r2SCAN meta-GGA predicts that La3ScN4 (Cmmm) has a net magnetic moment of 0.00 μB/atom. GGA-PBEsol gives CaCu$_2$Ga$_2$ (I4/mmm, tetragonal) a net magnetic moment of 0.00 μB/atom. vdW-DF3-opt2 predicts that zinc phosphorus triselenide (P$\bar{3}$1m, trigonal) has a net magnetic moment of 0.00 μB/atom. r2SCAN+rVV10 gives Li8BaAu (Amm2) a net magnetic moment of 0.00 μB/atom. DFT-LDA gives Rb$_2$CaSiO$_4$ (I$\bar{4}$, tetragonal) a net magnetic moment of 0.00 μB/atom. r2SCAN meta-GGA gives Rb2AgI3 (P-62m) a net magnetic moment of 0.00 μB/atom. r2SCAN+rVV10 gives Cs4GeBr3Cl3 (R3c) a net magnetic moment of 0.00 μB/atom. GGA-PBEsol gives ThAlSi (P$\bar{6}$m2, hexagonal) a net magnetic moment of 0.00 μB/atom. GGA-PBE gives TlHgTaS$_4$ (I$\bar{4}$, tetragonal) a net magnetic moment of 0.00 μB/atom. r2SCAN+rVV10 predicts that LiBiS$_2$ (P4/nmm, tetragonal) has a net magnetic moment of 0.00 μB/atom. r2SCAN+rVV10 gives RbAgCrO$_4$ (Cmcm, orthorhombic) a net magnetic moment of 0.00 μB/atom. r2SCAN+D4 gives tungsten tetrabromide oxide (I4, tetragonal) a net magnetic moment of 0.00 μB/atom. r2SCAN meta-GGA predicts that NaMo$_2$SbO$_8$ (C2, monoclinic) has a net magnetic moment of 0.00 μB/atom. r2SCAN+rVV10 predicts that Rb2CrO4 (Pnma) has a net magnetic moment of 0.00 μB/atom. r2SCAN meta-GGA predicts that LiSnN (R$\bar{3}$m, rhombohedral) has a net magnetic moment of 0.00 μB/atom. r2SCAN meta-GGA predicts that TlVO$_2$F$_2$ (P2$_1$, monoclinic) has a net magnetic moment of 0.00 μB/atom. r2SCAN+rVV10 predicts that In$_2$ZrBr$_3$Cl$_3$ (Cm, monoclinic) has a net magnetic moment of 0.00 μB/atom. GGA-PBEsol predicts that ThRu$_2$P$_2$ (P$\bar{3}$m1, trigonal) has a net magnetic moment of 0.00 μB/atom. r2SCAN meta-GGA predicts that Na$_2$Sr(CO$_3$)$_2$ (R3, rhombohedral) has a net magnetic moment of 0.00 μB/atom. r2SCAN+rVV10 gives Ac$_4$Sn$_3$ (I$\bar{4}$3d, cubic) a net magnetic moment of 0.00 μB/atom. r2SCAN meta-GGA predicts that silicon mononitride (Pbca, orthorhombic) has a net magnetic moment of 0.00 μB/atom. HSE06 hybrid DFT predicts that MgCrMoO$_4$ (C2, monoclinic) has a net magnetic moment of 0.00 μB/atom. r2SCAN+rVV10 gives Rb3PO2S2 (Pnma) a net magnetic moment of 0.00 μB/atom. r2SCAN meta-GGA predicts that BiAuO$_2$ (C2/m, monoclinic) has a net magnetic moment of 0.00 μB/atom. r2SCAN+rVV10 gives orthorhombic KPdAgAs2 (Cmcm, no. 63) a net magnetic moment of 0.00 μB/atom. r2SCAN meta-GGA predicts that ScNbGaC (P$\bar{6}$m2, hexagonal) has a net magnetic moment of 0.00 μB/atom. r2SCAN+rVV10 gives Rb$_2$Au$_3$Zn$_3$ (P3m1, trigonal) a net magnetic moment of 0.00 μB/atom. GGA-PBEsol predicts that Sr$_2$(BN$_2$)(N$_3$) (R$\bar{3}$m, rhombohedral) has a net magnetic moment of 0.00 μB/atom. r2SCAN+rVV10 gives monoclinic lithium metaborate a net magnetic moment of 0.00 μB/atom. r2SCAN+rVV10 predicts that AgSbTe2 (Fd-3m) has a net magnetic moment of 0.00 μB/atom. r2SCAN+U gives CaCoSi$_2$O$_6$ pyroxene a net magnetic moment of 0.00 μB/atom. r2SCAN+rVV10 gives LuAgTe$_2$ (I4$_1$/amd, tetragonal) a net magnetic moment of 0.00 μB/atom.